First-principles data

the gas-phase reaction SiCl(OMe)3 → Si(OMe)3 + Cl was studied in ωB97M-V//PBE0-D3(BJ), where its bond-breaking enthalpy at 298 K equals 513.4 kJ/mol, its ΔG_r at 298 K and 1 bar equals 469 kJ/mol, its ΔG_r at 500 K and 1 bar equals 439 kJ/mol and its ΔG_r at 700 K and 1 bar equals 410 kJ/mol.

Within DFT (PBEsol), polar orthorhombic (Pca21) HfO2 with Er on 6.25% of the cation sites and compensating vacancies on 1.56% of the O sites ((001) film at 0% biaxial strain, one quasi-random Hf30Er2O63 cell, single domain, axis 1 the long one and 3 along the polarization as counted from fluorite) (remark: not checked against measurements) is found to have a piezoelectric tensor component e33 of -1.24 C/m2, a piezoelectric tensor component e31 of -1.30 C/m2, a piezoelectric tensor component e32 of -1.32 C/m2, a piezoelectric tensor component e15 of -0.19 C/m2 and a piezoelectric tensor component e24 of 0.65 C/m2.

An O atom (neighbours Zn at 1.98 Å (which has 5 O), Zn at 2.00 Å (4 O), Zn at 2.01 Å (4 O), Zn at 2.01 Å (4 O); 2.49 Å from the defect) at interstitial H (charge 0; as H on metal; nearest metals Zn at 1.8 Å, Zn at 1.8 Å, Zn at 2.7 Å, Zn at 2.9 Å and Zn at 2.9 Å) in amorphous Ga-Zn-O with Ga:Zn = 1:5 was studied in HSE06 on r2SCAN geometries (remark: a learned potential made the glass; this form is never the stable one in HSE06), where its isotropic component of the ¹⁷O hyperfine tensor equals -24.9 MHz, its ¹⁷O hyperfine principal value (smallest in magnitude) equals -2.1 MHz, its intermediate-magnitude principal value of the ¹⁷O hyperfine tensor equals -2.2 MHz and its ¹⁷O hyperfine principal value (largest in magnitude) equals -70.5 MHz.

Within rev-vdW-DF2, the reaction CH2NH2* → CH2* + NH2* on Si-terminated TiSi(210) (axes b < c < a) is found to have a d(C–N) at the transition state for the bond being cleaved of 2.12 Å, a ν_imag of the transition state (magnitude, slab frozen) of 338 1/cm, a q_Bader(ads) at the TS of -1.13 e and a zero-point energy correction to the forward activation energy of -0.15 eV.

gaseous C2F5I (name: pentafluoroiodoethane) was studied in binary-encounter-Bethe (BEB) theory on Hartree-Fock orbitals with an ωB97M-V threshold (remark: not checked against measurements), where its maximum total EI cross section equals 11.5 Å² and its electron ionization (EI) cross-section peak energy equals 96 eV.

an antiparallel bilayer of WS2 in AbA BaB stacking (sites lettered from the bottom, anions in capitals) was studied in r2SCAN+rVV10, where its distance from the top atomic plane of the lower layer to the bottom atomic plane of the upper layer equals 3.137 Å, its rigid-layer shear (C) mode frequency equals 17.1 1/cm and its rigid-layer breathing mode frequency equals 30.2 1/cm.

polar orthorhombic (Pca21) HfO2 with Ca on 3.12% of the cation sites and compensating vacancies on 1.56% of the O sites (stress-free, one quasi-random Hf31CaO63 cell, uniform polarization reversal through the tetragonal structure) was studied in r2SCAN meta-GGA (remark: not checked against measurements), where its activation barrier for ferroelectric switching equals 69.9 meV per formula unit, its ΔE(reversed − initial), same dopant site occupancy equals 16.2 meV per formula unit and its P_s along c (ΔP/2) equals 47.8 μC cm⁻².

Within optB88-vdW on rev-vdW-DF2 geometries, an ordered monolayer of the phosphonic acid C12H11O3P (R-PO(OH)2 → RPO3H* + ½ H2, R = biphenyl-4-yl) on bare Ru(0001) surface (remark: not checked against measurements; a small difference, which magnifies errors) is found to have a differential reaction energy per molecule from 3.17 to 3.97 molecules/nm² (negative = favorable) of -3.3 eV and a differential reaction energy per molecule from 3.97 to 4.54 molecules/nm² (negative = favorable) of -2.9 eV.

Within r2SCAN+rVV10, an O atom (in O2; bonded to O, and to Si of the surface; one of 2 alike) of reacted O2 (inserted into a surface Si-Si bond) on H/Si0.5Ge0.5(100)-(2×1) with two H per dimer, one on each atom (coverage 0.82 per nm²) (remark: one random arrangement of the alloy; other products may be lower) is found to have a d_O-O of 1.49 Å, an oxygen–silicon bond distance to the surface of 1.68 Å and a height z (z = 0 at the top heavy atom of the adsorbate-free surface) of 0.9 Å.

the gas-phase dissociation CHClBrI → CHBrI + Cl was studied in B2GP-PLYP-D3(BJ)//ωB97X-D3(BJ) (remark: not checked against measurements), where its bond dissociation energy (BDE) at 0 K equals 3.09 eV.

The reaction MoCl5 → MoCl4* + Cl* at a full inhibitor layer of methanesulfonic acid (bound by MeSO3H → CH3SO3* + ½ H2; 6.1 per nm²) on clean W(110) surface (1.48 nm² cell, gas at 10 Pa) was studied in transition-state theory on rev-vdW-DF2//r2SCAN+rVV10 (remark: not checked against measurements; each molecule is taken to wait as the bound ion; from a constrained structure, not a true saddle; the adsorbed precursor is ionized, so this holds only at about one per cell; with estimated vibrations), where its log10 k_fwd (k_fwd in s⁻¹, adsorbed reactant) at 400 °C equals -23.1.

an isolated pair of neutral S and Ca atoms (lowest electronic state found, the interaction energy over the bare nuclei's repulsion) was studied in scalar-relativistic r2SCAN (remark: not checked against measurements), where its screening function at an interatomic distance of 0.45 Å equals 0.0972, its screening function at an interatomic distance of 0.5 Å equals 0.0812, its screening function at an interatomic distance of 0.6 Å equals 0.0594, its screening function at an interatomic distance of 0.7 Å equals 0.0455, its screening function at an interatomic distance of 0.8 Å equals 0.0344 and its screening function at an interatomic distance of 0.9 Å equals 0.0248.

The reaction O-H* + (O)2WCl3* → (O)3WCl2* + HCl (later ligand exchange; following O-H* + WCl5 → O-WCl4* + HCl and then O-H* + O-WCl4* → (O)2WCl3* + HCl; the grafted W is bonded to two O of the surface) on amorphous SiO2 with 4.1 OH/nm² (1.45 nm² cell) was studied in HSE06-D3(BJ)//r2SCAN+rVV10 (remark: not checked against measurements; may be largely strain; one patch of a glass that a learned potential made), where its reaction energy including product desorption equals 1.22 eV, its surface reaction energy excluding product desorption equals 0.83 eV and its ΔE_des of the gaseous product equals 0.38 eV.

the gas-phase reaction Zn(mmp)2 → Zn(mmp) + mmp (mmp: 1-methoxy-2-methyl-2-propoxo) was studied in a collision-limit estimate on ωB97M-V//PBE0-D3(BJ) (remark: not checked against measurements; unsure, as CCSD(T) disagrees), where its log10 k_∞ (s⁻¹), upper bound, 200 °C equals -23.1, its log10 k_∞ (s⁻¹), upper bound, 300 °C equals -15.3 and its log10 k_∞ (s⁻¹), upper bound, 400 °C equals -9.8.

CHNH* on Co(0001) was studied in rev-vdW-DF2 (remark: this method missed its lab check), where its reaction energy to form it from the gases CH4, NH3 and H2 equals 1.11 eV.

Within RPBE on rescaled r2SCAN geometries, the bound H–vacancy pair, with the vacancy on the Si site, in RhSi (No. 62) (remark: not checked against measurements) is found to have a common logarithm of the vacancy content per matrix atom that puts half of the H in H–vacancy complexes at 100 °C of -13.9, a common logarithm of the vacancy content per matrix atom that puts half of the H in H–vacancy complexes at 400 °C of -7.8 and a common logarithm of the vacancy content per matrix atom that puts half of the H in H–vacancy complexes at 800 °C of -4.9.

Within rev-vdW-DF2, the reaction 5/2 Mo3Si(s) + Si2H6(g) → 3/2 Mo5Si3(s) + 3 H2(g) (remark: not checked against measurements) is found to have a reaction energy without zero-point or thermal corrections of -1.99 eV, a Δ_rG at 200 °C, p_i = 1 bar for every gas of -3.00 eV, a Δ_rG at 300 °C, p_i = 1 bar for every gas of -3.19 eV and a Δ_rG at 400 °C, p_i = 1 bar for every gas of -3.38 eV.

Within r2SCAN+rVV10, the reaction Si-C + HF → Si-F + H-C of one molecule with one Si-C bond in amorphous Si36N22C28H54 (SiCN:H, [H] = 39 at.%) (at one 1.85 Å bond picked as typical, with the attacked Si bonded to 1 H, 1 N and 2 C, and the leaving C to 1 H and 3 Si at angles of 106°, 110° and 116° to the bond, in the product) (remark: the glass is a bond-switching model) is found to have a net atomic charge on the attacked Si (Bader) of 2.92 e, a Bader charge on the leaving C atom of -1.38 e, a Bader effective charge of the F atom originating from the molecule of -0.88 e and a Bader charge on the transferred H atom of -0.09 e.

BH2OC(CH3)(CHC(CH3)(O))(a) → BHOC(CH3)(CHC(CH3)(O))(a) + H(a) on molybdenum(321) was studied in harmonic transition-state theory on rev-vdW-DF2 (remark: this method missed its lab check on barriers), where its log10 of the forward rate constant in s⁻¹ at 200 °C equals 11.5, its log10 of the forward rate constant in s⁻¹ at 300 °C equals 11.8, its log10 of the forward rate constant in s⁻¹ at 400 °C equals 12.0, its log10 of the reverse rate constant in s⁻¹ at 300 °C, per site at unit coverages equals 6.0 and its log10 of the reaction probability per gas-surface collision at 300 °C equals 0.0.

the aqueous oxidation of the Ge-Ge bond of Ge(SiH3)2(OH)-GeH3 (a cluster model of SiGe) by H2O2 (3 further explicit waters, etchant at 1 mol/L, one-step oxidation) was studied in ωB97M-V/SMD//B3LYP-D4 (remark: this method missed its lab check; B3LYP-D4 and ωB97M-V disagree, so the saddle may be misplaced; probably too high, as this functional overestimates saddles with a long O-O bond; ωB97M-V's barriers for Ge and SiGe are far above those from measured etch rates), where its effective activation Gibbs energy at 25 °C (maximum rise above the lowest preceding minimum, reactants included) equals 163.4 kJ/mol, its log₁₀(k_TST/s⁻¹) per bond (25 °C, [etchant] = 1 M) equals -15.8 and its log_10 of the per-bond second-order Eyring rate constant (M⁻¹ s⁻¹) at 25 °C in the dilute limit equals -15.8.

Within rev-vdW-DF2, SiH2Cl2* → SiH2Cl* + Cl* on the Si-terminated Mo5Si3(110) surface (remark: it probably has a faster way to split) is found to have a d(Cl–Si) at the transition state for the bond being cleaved of 2.88 Å, a ν_imag of the transition state (magnitude, slab frozen) of 154 1/cm, a q_Bader(ads) at the TS of -0.79 e and a zero-point energy correction to the forward activation energy of -0.03 eV.

the gas-phase reaction Cr(acnac)3 → Cr(acnac)2 + acnac (acnac: 4-methylamino-3-penten-2-onato) was studied in a collision-limit estimate on ωB97M-V//PBE0-D3(BJ) (remark: not checked against measurements), where its log10 k_∞ (s⁻¹), upper bound, 200 °C equals -11.8, its log10 k_∞ (s⁻¹), upper bound, 300 °C equals -5.9 and its log10 k_∞ (s⁻¹), upper bound, 400 °C equals -1.8.

the gas-phase dissociative ionization e⁻ + AlFBr2 → AlBr2⁺ + F + 2 e⁻ was studied in PBE0-D3(BJ)//ωB97X-D3(BJ) (remark: not checked against measurements), where its thermochemical threshold at 0 K equals 13.90 eV.

Within PBE0-D3(BJ)/SMD//B3LYP-D4, the aqueous cleavage of the Sn-O bond of Sn(OH)3-OSn(OH)2CH3 (a cluster model of a tin-oxo resist) by OH⁻ (3 further explicit waters, etchant at 1 mol/L, hydrolysis) (remark: this method missed its lab check; the change with temperature is unreliable; the metal has fewer neighbors than in many solids, so may react far more easily than its film; the metal may hold too few waters; ωB97M-V's barriers on metals are below measured ones; forms with a further bridge, which can be much lower, were left out) is found to have a log₁₀(k_TST/s⁻¹) per bond (80 °C, [etchant] = 1 M) of 9.4.